Calculated properties

formula, space group, case, theory, remark, ΔE_sub [eV]
C15 CaAl2, -, "substitutional zinc on the aluminum site (Zn_{Al}), 1-in-16 replacement", MACE-MPA-0 (machine-learned potential), -, 0.05
SbFeO3, R3c, "Sn substituting for Sb, 1 in 6", DFT (PBEsol), -, 0.13
trinickel silicide (Ni3Si), Pm-3m, "substitutional cobalt on the nickel site (Co_{Ni}), 1-in-24 replacement", DFT (PBEsol), -, 0.37
Hf2ZrS6, P-3m1, "As substituting for S (site 1 of 3), 1 in 24", vdW-DF-C09, doubtful: it includes the strain energy of another functional's geometry, 2.87